Simulation summary

We ran transition-state theory on rev-vdW-DF2//r2SCAN+rVV10 on the reaction [C6H6N]* + GaCl3 → Cl* + [C6H6N]GaCl2 at a full inhibitor layer of aniline (bound by aniline + OH* → C6H6N* + H2O; 4.5 per nm²), less one molecule per cell, on amorphous Al2O3 with 7.2 OH/nm² (1.11 nm² cell, gas at 10 Pa) (remark: not checked against measurements; from a constrained structure, not a true saddle; one patch of a glass that a learned potential made; the slab has a lower form; with estimated vibrations) and found that its log10 of the net rate per site in s⁻¹ at 150 °C, for this reaction in the absence of competing ones is 1.0, its log10 of the net rate per site in s⁻¹ at 250 °C, for this reaction in the absence of competing ones is 0.5 and its log10 of the net rate per site in s⁻¹ at 350 °C, for this reaction in the absence of competing ones is 0.2.
When the reaction Ru(EtCp)2 → Ru(EtCp)* + EtCp* (Ru(EtCp)2 = bis(ethylcyclopentadienyl)ruthenium) at a full inhibitor layer of 1,2,4-triazole (bound by triazole → C2H2N3* + ½ H2; 5.4 per nm²) on bare Cu(111) (1.48 nm² cell, gas at 10 Pa) is calculated with transition-state theory on optB88-vdW//r2SCAN+rVV10 (remark: not checked against measurements; a lower path may exist; from a constrained structure, not a true saddle; the final products' energy is unknown; the inhibitors move aside, over an unknown barrier; with estimated vibrations), the log10 of the net rate per site in s⁻¹ at 150 °C, for this reaction in the absence of competing ones is -58.0, the log10 of the net rate per site in s⁻¹ at 250 °C, for this reaction in the absence of competing ones is -47.0 and the log10 of the net rate per site in s⁻¹ at 350 °C, for this reaction in the absence of competing ones is -39.5.
When the reaction [C2H6N]* + MoCl5 → Cl* + [C2H6N]MoCl4 at a full inhibitor layer of (dimethylamino)trimethylsilane (bound by SiMe3(NMe2) + F* → C2H6N* + SiC3H9F; 2.5 per nm²) on a-HfO2 with 6.7 F/nm² (1.19 nm² cell, gas at 10 Pa) is calculated with transition-state theory on optB88-vdW//r2SCAN+rVV10 (remark: not checked against measurements; an unconfirmed saddle; in the adsorbed product the ligand only bridges to the surface; one patch of a glass that a learned potential made; other bonds change too; the slab has a lower form; with estimated vibrations), the log10 of the net rate per site in s⁻¹ at 250 °C, for this reaction in the absence of competing ones is -1.1, the log10 of the net rate per site in s⁻¹ at 400 °C, for this reaction in the absence of competing ones is -1.2 and the log10 of the net rate per site in s⁻¹ at 550 °C, for this reaction in the absence of competing ones is -1.2.
When the reaction Ru(cymene)(chd) → Ru(cymene)* + chd* (Ru(cymene)(chd) = (1,3-cyclohexadiene)(p-cymene)ruthenium) at a full inhibitor layer of acetic acid (bound by AcOH → C2H3O2* + ½ H2; 5.6 per nm²), less one molecule per cell, on bare TiN(100) surface (1.78 nm² cell, gas at 10 Pa) is calculated with transition-state theory on rev-vdW-DF2//r2SCAN+rVV10 (remark: not checked against measurements; from a constrained structure, not a true saddle; the final products' energy is unknown; with estimated vibrations), the log10 of the net rate per site in s⁻¹ at 150 °C, for this reaction in the absence of competing ones is -58.2, the log10 of the net rate per site in s⁻¹ at 250 °C, for this reaction in the absence of competing ones is -47.5 and the log10 of the net rate per site in s⁻¹ at 350 °C, for this reaction in the absence of competing ones is -40.3.
We ran transition-state theory on r2SCAN+rVV10 on the reaction [C4H9S]* + Si(OH)(OtBu)3 → OH* + [C4H9S]Si(OtBu)3 (Si(OH)(OtBu)3 = tris(tert-butoxy)(hydroxy)silane) at a full inhibitor layer of butanethiol (bound by BuSH → C4H9S* + ½ H2; 6.1 per nm²), less one molecule per cell, on bare W(110) (1.48 nm² cell, gas at 10 Pa) (remark: not checked against measurements; a surface atom is drawn up, over an unknown barrier; an inhibitor lifts off the surface, over an unknown barrier; from a constrained structure, not a true saddle; the final products' energy is unknown; the reference layer relaxed to a lower form; with estimated vibrations) and found that its log10 of the net rate per site in s⁻¹ at 150 °C, for this reaction in the absence of competing ones is -106.0, its log10 of the net rate per site in s⁻¹ at 250 °C, for this reaction in the absence of competing ones is -86.6 and its log10 of the net rate per site in s⁻¹ at 350 °C, for this reaction in the absence of competing ones is -73.4.
When the reaction [C5H6O2]H* + CoCp2 → [C5H6O2]Co(C5H5)* + CpH (CoCp2 = bis(cyclopentadienyl)cobalt) at a full inhibitor layer of acetylacetone (enol) (bound by Hacac → C5H7O2* + ½ H2; 2.5 per nm²), less one molecule per cell, on bare Ru(0001) (1.57 nm² cell, gas at 10 Pa) is calculated with transition-state theory on rev-vdW-DF2//r2SCAN+rVV10 (remark: not checked against measurements; a structure isn't fully relaxed; from a constrained structure, not a true saddle; the final products' energy is unknown; with estimated vibrations), the log10 of the net rate per site in s⁻¹ at 150 °C, for this reaction in the absence of competing ones is -21.2, the log10 of the net rate per site in s⁻¹ at 250 °C, for this reaction in the absence of competing ones is -17.2 and the log10 of the net rate per site in s⁻¹ at 350 °C, for this reaction in the absence of competing ones is -14.5.
When the reaction Ru(PhEt)(Et-chd) → Ru(PhEt)* + Et-chd (Ru(PhEt)(Et-chd) = (1-ethyl-1,4-cyclohexadiene)(ethylbenzene)ruthenium) on amorphous SiO2 with 4.1 Si-CH3 groups/nm² (1.45 nm² cell, gas at 10 Pa) is calculated with transition-state theory on HSE06-D3(BJ)//r2SCAN+rVV10 (remark: r2SCAN+rVV10 missed its lab check on sticking probabilities; a lower path may exist; an upper limit; from a constrained structure, not a true saddle; may include the release of crowding strain; one patch of a glass that a learned potential made; the slab may have a lower form; with estimated vibrations), the log10 of the net rate per site in s⁻¹ at 150 °C, for this reaction in the absence of competing ones is -28.3, the log10 of the net rate per site in s⁻¹ at 250 °C, for this reaction in the absence of competing ones is -23.6, the log10 of the net rate per site in s⁻¹ at 350 °C, for this reaction in the absence of competing ones is -20.5 and the log10 of the net rate per site in s⁻¹ at 450 °C, for this reaction in the absence of competing ones is -18.1.
When the reaction C8H17S* → C8H17* + S* at a full inhibitor layer of 1-octanethiol (bound by OctSH → C8H17S* + ½ H2; 5.9 per nm²) on bare Mo(110) (1.54 nm² cell) is calculated with transition-state theory on optB88-vdW//r2SCAN+rVV10 (remark: r2SCAN+rVV10 missed its lab check on layers' densities and losses; the product can fall back, so it assumes a further step that takes 1 s; the products may lie far above their lowest places; with estimated vibrations), the log10 of the net rate per site in s⁻¹ at 150 °C, for this reaction in the absence of competing ones is -1.6, the log10 of the net rate per site in s⁻¹ at 250 °C, for this reaction in the absence of competing ones is -1.3, the log10 of the net rate per site in s⁻¹ at 350 °C, for this reaction in the absence of competing ones is -1.2 and the log10 of the net rate per site in s⁻¹ at 450 °C, for this reaction in the absence of competing ones is -1.0.